monoclinic TaNb2VO10 (#6), at 12 GPa by GLLB-SC -> calculated lowest direct bandgap 3.416 eV